First-principles data

## hydroxylated monoclinic HfO2(-111), with 2.3 terminal OH and 2.3 bridging OH per nm², reaction O-H* + RuO4 → O-RuO3(OH)*, 1.31 nm² cell, gas at 10 Pa
transition-state theory on rev-vdW-DF2//r2SCAN+rVV10 results
remark: this method missed its lab check on sticking probabilities; a lower path may exist; other bonds change too; the adsorbed and transition states count from slightly different forms of the surface; the product can fall back, so it assumes a further step that takes 1 s; the reference surface relaxed to a lower form; the surface rearranged as it relaxed
log10 of the net rate per site in s⁻¹ at 150 °C, for this reaction in the absence of competing ones: -6.7
log10 of the net rate per site in s⁻¹ at 250 °C, for this reaction in the absence of competing ones: -8.0
log10 of the net rate per site in s⁻¹ at 350 °C, for this reaction in the absence of competing ones: -8.9
log10 of the net rate per site in s⁻¹ at 450 °C, for this reaction in the absence of competing ones: -9.6

## amorphous SiO₂ film surface with an areal OH density of 4.1/nm², reaction O-H* + Ru(EtCp)2 → O-Ru(EtCp)* + EtCpH (Ru(EtCp)2 = bis(ethylcyclopentadienyl)ruthenium) at a full inhibitor layer of phenylphosphonic acid (bound by PhPO3H2 + OH* → PC6H6O3* + H2O; 3.4 per nm²), 1.45 nm² cell, gas at 10 Pa
transition-state theory on rev-vdW-DF2//r2SCAN+rVV10 results
remark: not checked against measurements; a structure isn't fully relaxed; from a constrained structure, not a true saddle; one patch of a glass that a learned potential made; the final products' energy is unknown; the slab has a lower form; with estimated vibrations
log10 of the net rate per site in s⁻¹ at 150 °C, for this reaction in the absence of competing ones: -118.1
log10 of the net rate per site in s⁻¹ at 250 °C, for this reaction in the absence of competing ones: -96.2
log10 of the net rate per site in s⁻¹ at 350 °C, for this reaction in the absence of competing ones: -81.2

## bare Cu(111), reaction [C2F3O2]* + Ru(tmm)(CO)3 → [C2F3O2]Ru(tmm)(CO)2* + CO (Ru(tmm)(CO)3 = tricarbonyl(trimethylenemethane)ruthenium) at a full inhibitor layer of CF3COOH (bound by CF3COOH → C2O2F3* + ½ H2; 6.1 per nm²), less one molecule per cell,, 1.48 nm² cell, gas at 10 Pa
transition-state theory on rev-vdW-DF2//r2SCAN+rVV10 results
remark: not checked against measurements; a higher saddle may lie on the way; no saddle was found; the products lie above the transition state; with estimated vibrations
log10 of the net rate per site in s⁻¹ at 150 °C, for this reaction in the absence of competing ones: -24.8
log10 of the net rate per site in s⁻¹ at 250 °C, for this reaction in the absence of competing ones: -20.2
log10 of the net rate per site in s⁻¹ at 350 °C, for this reaction in the absence of competing ones: -17.0

## TiN(111), with a full layer of O in the places of the next N, and H on one O in three, carrying the product of O-H* + Mo(MeCp)(CO)2(NO) → O-Mo(CO)2(NO)* + MeCpH, reaction Mo(CO)2(NO)* + H2 → Mo(CO)(NO)(H2)* + CO, 0.93 nm² cell, gas at 10 Pa
transition-state theory on rev-vdW-DF2//r2SCAN+rVV10 results
remark: not checked against measurements; a higher saddle may lie on the way
log10 of the net rate per site in s⁻¹ at 150 °C, for this reaction in the absence of competing ones: -15.9
log10 of the net rate per site in s⁻¹ at 250 °C, for this reaction in the absence of competing ones: -12.3
log10 of the net rate per site in s⁻¹ at 350 °C, for this reaction in the absence of competing ones: -9.9
log10 of the net rate per site in s⁻¹ at 450 °C, for this reaction in the absence of competing ones: -8.1